Calculated properties

- K2PbCuCl6 (#225), at 1.5 GPa: DFT-PBEsol average volume per atom 25.7 A^3/atom
- Li2HgSiTe4 (I-42m): DFT-PBEsol lowest q = 0 optical phonon frequency ν_opt (minus sign if imaginary) 29.88 cm-1
- ScVIr6B (#216): MACE-MPA-0 (machine-learned potential) enthalpy of formation -0.56 eV atom⁻¹
- InGaS2 (#187): PBE+D3(BJ) lowest q = 0 optical phonon frequency ν_opt (minus sign if imaginary) 18.17 cm-1
- MgZnO2 (#31): DFT-PBE B0 121 GPa
- In2AlP2As (#156): GW (G0W0 from LDA) calculated minimum direct energy gap 0.880 eV
- Co3Sn2 (#166): DFT-PBEsol DOS within ~0.2 eV of EF 1.204 states/eV per atom, spin polarisation of the electronic states near the Fermi level -50.67 %, largest single-site spin moment (m_max) 0.451 Bohr magnetons
- In4GaAlAs6 (#8): DFT (LDA) (remark: doubtful: the gap is so narrow that the bands may be crossed or inverted) calculated minimum direct energy gap 0.034 eV